Sc4SiPS2, (100)-oriented film, approximately 10 Å thick
functional: SOGGA
remark: doubtful
density of states within about 0.2 eV of the Fermi level: 0.282 states/eV per atom

AuCu2Zn (P4/mmm, No. 123), Cu_Zn^0, 32 atoms per supercell, pure elements as reference
functional: PBEsol
defect formation energy: 0.32 eV

gallium monochloride (C2/m, No. 12)
functional: r2SCAN+D4
volume: 27.0 Å³ per atom

WMoSe2Te2 (P-3m1, No. 164), Sb_W, on 1 of 6 sublattice sites
functional: r2SCAN+rVV10
lattice constant a: 3.478 Å
lattice constant c: 27.12 Å
mean distance from the doped site to its 6 nearest neighbours: 2.765 Å
change in volume per atom: 2.773 %

CrMn2Ni (Fm-3m), (110) surface, 8.0 Å film
functional: PBEsol
remark: doubtful
work function: 4.94 eV

CsVS2 (C2/c, No. 15)
functional: MS1
net moment: 0.00 μB per atom

PdRh2S4 (I4_1/amd, No. 141), S_Rh^0, supercell size: 28 atoms
functional: PBEsol
density of states within about 0.4 eV of the Fermi level: 0.479 states/eV per atom

La2YRhPd2Sn3 (Amm2)
functional: r2SCAN
energy of formation: -0.99 eV per atom

Al3B5P5As3 (P3m1, No. 156), S_P (site 1 of 5), on 1 of 15 sublattice sites
functional: r2SCAN
lattice constant a: 3.513 Å
lattice constant c: 23.65 Å
change in volume per atom: 0.767 %

MnPdNiGa(100) slab (I-4m2, No. 119), 7.6 Å slab
functional: r2SCAN+rVV10
surface energy: 1.95 J/m²

Zr2TaSe6 (C2/m, No. 12), two-dimensional structure, 1-layer-thick film
functional: HSE06+D3(BJ)
remark: doubtful: it includes the strain energy of another functional's geometry
energy of formation: -1.12 eV per atom

HgSbP(11-20) slab (P3m1, No. 156), 3.8 Å slab
functional: EV93
ionization potential: 4.25 eV

cadmium(II) iodide, Hg_Cd in a sheet, on 1 of 12 sublattice sites
functional: HSE03
electron affinity: 4.26 eV

YRh2Sn (P4/mmm, No. 123), Rh_Y^0, supercell size: 32 atoms
functional: r2SCAN
density of states within about 0.4 eV of the Fermi level: 0.540 states/eV per atom

Ni5As2 (C2/c, No. 15), Vac_Ni^0 (13-fold site), nickel-rich, 28 atoms/cell
functional: mBEEF
remark: doubtful: it includes the strain energy of another functional's geometry
defect formation energy: 0.52 eV

Y3Zn2Al3 (Cmcm, No. 63), Vac_Y^0 (next to 5 Al, 6 Y and 4 Zn), supercell size: 48 atoms
functional: mTASK
density of states within about 0.4 eV of the Fermi level: 0.429 states/eV per atom